Computed values

1. Sr2CaPbO (space group P4/mmm): DFT (PBEsol) (remark: doubtful: the cell and its end members may not have kept one structure) enthalpy of mixing ΔH_mix from the Pm-3m end members Sr3PbO and Ca3PbO 18.75 meV per atom